Calculated properties

HSE06 + SOC predicts that monoclinic Cu₃PSe₃S in Cm has a S (undoped, τ ∝ 1/DOS, 600 K) of -384 μV K⁻¹ and a S (undoped, τ ∝ 1/DOS, 900 K) of -299 μV K⁻¹.

HSE06 + SOC predicts that pyrite-type ZnSe2 in Pa-3 has a S (undoped, τ ∝ 1/DOS, 900 K) of 329 μV K⁻¹.

HSE06 + SOC predicts that monoclinic Pt₄BaAs₆ in C2/c has a S (undoped, τ ∝ 1/DOS, 300 K) of -379 μV K⁻¹, a S (undoped, τ ∝ 1/DOS, 600 K) of -301 μV K⁻¹ and a S (undoped, τ ∝ 1/DOS, 900 K) of -262 μV K⁻¹.

HSE06 + SOC predicts that trigonal Ga₂BaH₂ in P3̄m1 has a S (undoped, τ ∝ 1/DOS, 300 K) of 9 μV K⁻¹, a S (undoped, τ ∝ 1/DOS, 600 K) of 17 μV K⁻¹ and a S (undoped, τ ∝ 1/DOS, 900 K) of 12 μV K⁻¹.

r2SCAN + SOC gives monoclinic IrSc₃C₄ in C2/m (remark: The undoped crystal's own electrons and holes change the coefficient by 10 μV/K or more up to 10²¹ per cm³ at 300 K, up to 10²¹ at 600 K and up to 10²¹ at 900 K, and the second set's often at heavier doping and lower temperature too. Those values hang on the overlap, and on giving electrons and holes the same relaxation time. r2SCAN can close a real gap) a S (undoped, τ ∝ 1/DOS, 300 K) of 15 μV K⁻¹, a S (undoped, τ ∝ 1/DOS, 600 K) of 13 μV K⁻¹ and a S (undoped, τ ∝ 1/DOS, 900 K) of 13 μV K⁻¹.

HSE06 + SOC predicts that chalcopyrite ZnSiSb₂ has a S (undoped, τ ∝ 1/DOS, 600 K) of 577 μV K⁻¹ and a S (undoped, τ ∝ 1/DOS, 900 K) of 388 μV K⁻¹.

r2SCAN + SOC predicts that orthorhombic Rh₂S₃ in Pbcn (remark: The undoped crystal's own electrons and holes change the coefficient by 10 μV/K or more up to 10¹⁹ per cm³ at 600 K and up to 10²⁰ at 900 K, and the second set's often at heavier doping and lower temperature too. Those values hang on the gap, and on giving electrons and holes the same relaxation time. r2SCAN usually makes a gap too narrow. HSE06 gives these bands a gap of 1.15 eV) has a S (undoped, τ ∝ 1/DOS, 300 K) of 568 μV K⁻¹, a S (undoped, τ ∝ 1/DOS, 600 K) of 303 μV K⁻¹ and a S (undoped, τ ∝ 1/DOS, 900 K) of 194 μV K⁻¹.

r2SCAN + SOC predicts that hexagonal Zn₆Nd₂Ge₃ in P6̄2m (remark: The undoped crystal's own electrons and holes change the coefficient by 10 μV/K or more up to 10²⁰ per cm³ at 300 K, up to 10²¹ at 600 K and up to 10²¹ at 900 K, and the second set's often at heavier doping and lower temperature too. Those values, of which some even have their sign reversed, hang on the overlap, and on giving electrons and holes the same relaxation time. r2SCAN can close a real gap) has a S (undoped, τ ∝ 1/DOS, 300 K) of -5 μV K⁻¹, a S (undoped, τ ∝ 1/DOS, 600 K) of 3 μV K⁻¹ and a S (undoped, τ ∝ 1/DOS, 900 K) of 12 μV K⁻¹.

r2SCAN + SOC gives tetragonal InHg₂AgS₄ in I4̄2m (remark: The undoped crystal's own electrons and holes change the coefficient by 10 μV/K or more up to 10¹⁹ per cm³ at 600 K and up to 10²⁰ at 900 K, and the second set's often at heavier doping and lower temperature too. Those values, of which some even have their sign reversed, hang on the gap, and on giving electrons and holes the same relaxation time. r2SCAN usually makes a gap too narrow. HSE06 gives these bands a gap of 0.90 eV) a S (undoped, τ ∝ 1/DOS, 300 K) of -375 μV K⁻¹, a S (undoped, τ ∝ 1/DOS, 600 K) of -171 μV K⁻¹ and a S (undoped, τ ∝ 1/DOS, 900 K) of -112 μV K⁻¹.

r2SCAN + SOC predicts that tetragonal Cd₄MgO₅ in I4̄ (remark: The undoped crystal's own electrons and holes change the coefficient by 10 μV/K or more up to 10¹⁸ per cm³ at 600 K and up to 10¹⁹ at 900 K, and the second set's often at heavier doping and lower temperature too. Those values, of which some even have their sign reversed, hang on the gap, and on giving electrons and holes the same relaxation time. r2SCAN usually makes a gap too narrow. HSE06 gives these bands a gap of 1.62 eV) has a S (undoped, τ ∝ 1/DOS, 600 K) of -495 μV K⁻¹ and a S (undoped, τ ∝ 1/DOS, 900 K) of -306 μV K⁻¹.

r2SCAN + SOC predicts that BiCuO3 in Pnma (remark: The undoped crystal's own electrons and holes change the coefficient by 10 μV/K or more up to 10¹⁸ per cm³ at 600 K and up to 10²⁰ at 900 K, and the second set's often at heavier doping and lower temperature too. Those values, of which some even have their sign reversed, hang on the gap, and on giving electrons and holes the same relaxation time. r2SCAN usually makes a gap too narrow. HSE06 gives these bands a gap of 1.58 eV) has a S (undoped, τ ∝ 1/DOS, 600 K) of -49 μV K⁻¹ and a S (undoped, τ ∝ 1/DOS, 900 K) of -27 μV K⁻¹.

r2SCAN + SOC gives monoclinic Au₃GeP₇ in P2₁/m (remark: The undoped crystal's own electrons and holes change the coefficient by 10 μV/K or more up to 10²⁰ per cm³ at 300 K, up to 10²¹ at 600 K and up to 10²¹ at 900 K, and the second set's often at heavier doping and lower temperature too. Those values hang on the overlap, and on giving electrons and holes the same relaxation time. r2SCAN can close a real gap. HSE06 gives these bands no gap) a S (undoped, τ ∝ 1/DOS, 300 K) of -15 μV K⁻¹, a S (undoped, τ ∝ 1/DOS, 600 K) of -21 μV K⁻¹ and a S (undoped, τ ∝ 1/DOS, 900 K) of -18 μV K⁻¹.

HSE06 + SOC predicts that cubic Be₅Pt in F4̄3m has a S (undoped, τ ∝ 1/DOS, 300 K) of 400 μV K⁻¹, a S (undoped, τ ∝ 1/DOS, 600 K) of 262 μV K⁻¹ and a S (undoped, τ ∝ 1/DOS, 900 K) of 194 μV K⁻¹.